Simulation summary

1. aqueous-phase [Ni(OH)(H2O)5]+, octahedral, triplet: ωB97M-V/SMD//B3LYP-D4 with no outer waters Wiberg bond order from Ni to hydroxide 0.29, lowest Wiberg bond order from Ni to water 0.14, highest Wiberg bond order from Ni to water 0.15